Calculated properties

Mn2SeSO8 in Amm2; DFT (PBEsol); volume per atom: 12.5 Å³/atom
Ba4SnF10 in I4/m; SevenNet-l3i5 (machine-learned potential); volume per atom: 19.9 Å³/atom
Hf3Si in I-4, #82; DFT (PBEsol); volume per atom: 19.3 Å³/atom
Cs3Cl2Br in P-3m1, #164; HSE06 hybrid DFT; volume per atom: 45.6 Å³/atom
IrNi in I41/amd; SevenNet-0 (machine-learned potential); volume per atom: 12.7 Å³/atom
Hf5VNb2Co4 in I4/mmm, #139; r2SCAN meta-GGA (remark: doubtful); volume per atom: 16.7 Å³/atom
Ta2MoFe in Fm-3m; r2SCAN meta-GGA; volume per atom: 15.4 Å³/atom
La4Se3SO4 in Cm, #8; DFT (PBEsol); volume per atom: 19.9 Å³/atom